We ran vdW-DF2 on HexSH adsorbed on Ru(0001), with a quarter layer of O in hcp hollows (2×2) (adsorbed as the whole molecule, 0.99 per square nanometre) and found that its shortest adsorbate–surface S–Ru distance is 2.55 angstrom.